DFT results

According to MACE-MPA-0 (machine-learned potential), CdMn2ZnTe4 (Pm) has a lowest optical phonon at the zone centre (negative if imaginary) of 28.60 cm⁻¹.

At the PBEsol level, Pt4GeSi3 (R3m) shows a density of states within about 0.2 eV of the Fermi level of 0.223 states/eV per atom.

According to PBE, hexagonal Cs2Cd3N2Se (P6/mmm, hexagonal) (remark: doubtful) has a shear modulus (Hill average) of 4.37 GPa, a Young's modulus (Hill average) of 12.26 GPa, an elastic constant C11 of 56.56 GPa, an elastic constant C12 of 52.16 GPa, an elastic constant C13 of 3.45 GPa and an elastic constant C33 of 16.91 GPa.

At the PBEsol level, La2FeHfS6 (Fm-3m) shows a volume of 19.7 Å³/atom.